Calculated properties

[PBEsol ΔSCF on r²SCAN+rVV10 geometries] hydroxylated monoclinic HfO2(-111), with 2.3 terminal OH, 2.3 bridging OH and 2.3 H2O per nm², surface Hf atom (bonded to 6 O, and to O of the adsorbate; 1.9 Å below the adsorbate-free surface's top heavy atom) beside reacted HCOOH (split into CHO2 (on Hf) and H (on O)), coverage 0.76 per nm² (remark: its lab check passed, but had no case like this; other products may be lower; less sure for a transition metal in a compound): XPS chemical shift of Hf 4f7/2 from the substrate component = 0.23 eV